Simulation summary

Na3LiTh2S6 (C2/m)
functional: r²SCAN with spin–orbit coupling
valence spin splitting: 0.00 meV
valence spin splitting coefficient α: 0.00 eV Å
conduction spin splitting: 0.00 meV
conduction spin splitting coefficient α: 0.00 eV Å

C9H9N3O6RbS2V (P-1, #2)
functional: r²SCAN+rVV10
energy above hull: 316 meV/atom
cohesive energy: 4.81 eV/atom
density: 2.10 g/cm³

Ca2Cu3AuGe4 (P-4m2)
functional: r2SCAN
interband ε2 (0.5 eV): 43
interband ε2 (0.75 eV): 38
interband ε2 (1 eV): 23
interband ε2 (1.25 eV): 27
interband ε2 (1.5 eV): 20
interband ε2 (2 eV): 7.8

Ca2Ag7 (Cmcm, #63)
functional: r2SCAN
elastic constant (C11): 109 GPa
elastic constant (C12): 55.2 GPa
elastic constant (C13): 48.3 GPa
elastic constant (C22): 107 GPa
elastic constant (C23): 51.0 GPa
elastic constant (C33): 118 GPa